Calculated properties

BaAg2In2 in Cmme, Zr substituting for Ba, 1 in 6
functional: HSE06
average DOS within approximately ±0.4 eV of the Fermi level: 0.520 states/eV per atom

ZrWAg in P4/nmm
functional: HSE06
average DOS within approximately ±0.4 eV of the Fermi level: 0.492 states/eV per atom

AgCNS in Pnnm, selenium on the nitrogen site, on 1 of 8 sublattice sites
functional: r²SCAN
total spin magnetic moment of the cell: 1 μB
maximum local spin moment: 0.359 μB

GaPdY2 in P4/mmm
functional: HSE06
average DOS within approximately ±0.2 eV of the Fermi level: 0.476 states/eV per atom
mean Fermi velocity ⟨v_F⟩: 5.140 10⁵ m/s

Na6OTe2 in P-3m1, neutral sodium vacancy, 27-atom host supercell, chemical potentials taken from the elemental phases
functional: r²SCAN
formation enthalpy: 2.53 eV

Al6CuPt3 in P3m1
functional: PBEsol
bulk elastic modulus: 150 GPa

Al4Np in C2/c, zinc on the aluminum site (12-fold site), on 1 of 24 sublattice sites
functional: PBEsol
remark: not the ground state
substitutional energy: 0.46 eV

Ga2Cu2Y in I4/mmm
functional: LDA
average DOS within approximately ±0.4 eV of the Fermi level: 0.486 states/eV per atom

Mg3Y3Au2Ga in P-62m, (10-10) surface, 19.7 Å film
functional: r2SCAN+SOC
remark: doubtful
average DOS within approximately ±0.2 eV of the Fermi level: 0.637 states/eV per atom

BaCaIrGa in R3m, (11-20) surface, 4.3 Å film
functional: HSE06
calculated band gap: 0.00 eV

Pd8Au in I4/mmm, (100) surface, 8.3 Å film
functional: HSEsol
WF: 4.74 eV

TiSe2O6 in P21/c
functional: PBEsol
median optical excitation energy: 5.926 eV

stannite-type SnZnCu2Se4, hafnium on the tin site, on 1 of 5 sublattice sites
functional: r²SCAN
substitutional energy: -2.23 eV

TlAuBr4 in C2/m, 2D sheet, 1 layer thick
functional: LDA
calculated band gap: 0.85 eV

PtTiTe4 in P-3m1, aluminum on the platinum site, on 1 of 4 sublattice sites
functional: HSE06+D3(BJ)
substitutional energy: 0.34 eV

Sc4SbBi3 in P2/c
functional: HISS
calculated band gap: 0.00 eV